First-principles data

Si28B6P4O75 glass (a borophosphosilicate with Si, B and P in the atomic proportions 14:3:2), reaction P-O + HBr → P-Br + H-O of one molecule with one P-O bond, in the product formed at one bond taken as typical, 1.56 Å long, attacked P 4-fold coordinated by O, leaving O attached to 1 P and 1 Si at 138° from the bond
functional: r2SCAN+rVV10
remark: the glass is a bond-switching model
distance from the attacked P to the leaving O: 3.24 Å
distance from the attacked P to the molecule's Br: 2.14 Å
distance from the molecule's Br to the transferred H: 3.20 Å
distance from the leaving O to the transferred H: 0.97 Å

AlN(0001) with 75% of a monolayer of F, counted per top Al atom, recoil ejection of AlF from the surface, E_kick = 13.7 eV away from the surface along its normal, on AlF as a whole incl. bridging ligands, single run, 3 Al-N and 1 F-Al anchoring bonds, Al 1.81 Å below the topmost atom, 1.00 nm² cell, 0 K, fragment tracked as kicked atoms with attached ligands, dissociated ones removed
functional: r2SCAN molecular dynamics
magnetic moment within the departing fragment's atomic spheres (at 7.24 fs): 0.00 μB
magnetic moment within the departing fragment's atomic spheres (at 15.16 fs): 0.00 μB
magnetic moment within the departing fragment's atomic spheres (at 24.25 fs): 0.00 μB
magnetic moment within the departing fragment's atomic spheres (at 36.52 fs): 0.00 μB
magnetic moment within the departing fragment's atomic spheres (at 54.69 fs): 0.00 μB
magnetic moment within the departing fragment's atomic spheres (at 77.36 fs): 0.30 μB

a-GaZnO (Ga:Zn = 5:1), O atom (neighbours Ga at 1.87 Å (which has 5 O), Ga at 1.89 Å (6 O), Ga at 1.99 Å (4 O); 3.58 Å from the defect) at interstitial H (charge -1; as H on metal; nearest metals Ga at 1.6 Å, Zn at 2.0 Å, Ga at 3.1 Å, Zn at 3.1 Å and Zn at 3.2 Å)
functional: DFT (r2SCAN)
remark: such values missed their lab check; a learned potential made the glass; usually not the lowest form at this charge; includes a lasting rearrangement of the glass
quadrupole coupling C_Q of ¹⁷O: 4.12 MHz
field-gradient asymmetry η: 0.57

Si-O bond breaking by H3PO4(aq) in SiO2 modeled as a SiF3-OSiF3 cluster, 3 additional explicit water molecules, 1 M etchant, associative mechanism
functional: ωB97M-V/SMD//B3LYP-D4
remark: this method missed its lab check; the change with temperature is unreliable
Gibbs energy barrier at 80 °C (largest rise from the reactants or any minimum reached first): 43.8 kJ/mol
log10 of the Eyring rate per bond in s⁻¹ (80 °C, 1 mol/L of etchant): 6.4
Gibbs energy barrier at 160 °C (largest rise from the reactants or any minimum reached first): 61.9 kJ/mol
log10 of the Eyring rate per bond in s⁻¹ (160 °C, 1 mol/L of etchant): 5.5